DFT results

Crystal	System	Functional	Remark	log₁₀ of uptake rate on TiN(100) over SiO2 (lower limit, 150 °C)	log₁₀ of uptake rate on TiN(100) over SiO2 (lower limit, 250 °C)	Upper estimate of the log10 relative uptake rate, TiN (100) versus SiO2, at 150 °C	Upper estimate of the log10 relative uptake rate, TiN (100) versus SiO2, at 250 °C
bare TiN(100) versus amorphous SiO2 with 4.1 OH per nm²	initial uptake of (2,4-dimethylpentadienyl)(ethylcyclopentadienyl)ruthenium after the inhibitor bis(dimethylamino)dimethylsilane (100 Pa; a full layer wherever it stays), precursor gas at 10 Pa	transition-state theory on rev-vdW-DF2//r2SCAN+rVV10 (no better than guessing on published processes)	this method missed its lab check on sticking probabilities; first steps on ideal surfaces, not a film's selectivity; one patch of a glass that a learned potential made; the limits are for a further step that takes 1 s or no time; the slab has a lower form; this approach missed its lab check on selectivity; uptake on SiO2 is rough; uptake on TiN(100) may be too low	9.6	5.1	12.9	9.2